DFT results

NiRuSc₂ (Fm-3m) was studied in WC, where its compression modulus equals 140 GPa. CuRh₂ScB (P4/mmm) was studied in DFT (PBEsol), where its compression modulus equals 192 GPa. Ga3AlBi3As (Pm) was studied in hybrid DFT (HSE06), where its compression modulus equals 48 GPa. ordered Mg₀.₅Cd₀.₅Se₀.₅S₀.₅ (I4₁md) was studied in DFT (LDA), where its compression modulus equals 81 GPa.